Computed values

We ran r²SCAN on Ru3Al in No. 225 and found that its magnetic moment is 0.64 μB/atom.

When Sn3S2Se in No. 71 (fixed Pb3S2Se cell) is calculated with PBEsol (remark: without LO-TO splitting), the highest optical phonon frequency at Γ is 171 cm⁻¹.

When Sb3AsS2Se4 in Cm is calculated with SCAN0 (remark: doubtful: it includes the strain energy of another functional's geometry), the alloy formation enthalpy from the R-3m parent compounds Sb2SSe2 and As2SSe2 is 0.285 meV atom⁻¹.

We ran PBEsol on BaAg2GaGe in I-4m2 and found that its lowest optical phonon frequency at Γ (imaginary shown as negative) is 46.25 cm⁻¹.

When SrZrN2 in No. 166 (+3.6% biaxial (0001) strain at constant perpendicular cell length) is calculated with MACE-MPA-0 (machine-learned potential), the total energy per atom referenced to zero strain is 40.47 meV atom⁻¹ and the direction-averaged in-plane stress σip (positive for tension) is 11.19 GPa.

When WPdPt in Cmcm (+2.4% biaxial strain in the (100) plane) is calculated with PBEsol+DMFT, the max. long-lived d moment (PM state) is 0.013 μ_B, the largest instantaneous d-shell magnetic moment is 0.796 μ_B and the mass enhancement factor is 1.016.

We ran HSE03 on Ga4NAs3 in No. 38 (fixed Al4NAs3 cell) and found that its density of states within about 0.2 eV of the Fermi energy is 0.075 states/eV per atom.

We ran rev-vdW-DF2 on Al3PAs2 in No. 44 (remark: doubtful) and found that its electron effective mass m* is 0.32 m_e.

We ran r²SCANh on Tl2MnSnS4 in I-42m and found that its calculated electronic band gap is 1.63 eV.

In experiments on ZnMoO4 (P-1), the formation enthalpy is -1139.7 kJ/mol. When ZnMoO4 in No. 14 is calculated with LDA (remark: doubtful: it includes the strain energy of another functional's geometry), the heat of formation is -2.04 eV atom⁻¹.

When Nb4MoSi in No. 65 is calculated with HISS, the calculated electronic band gap is 0.00 eV.

When Cs3Li2I5 in Imm2 is calculated with PBEsol, the cell volume per atom is 39.9 Å³/atom.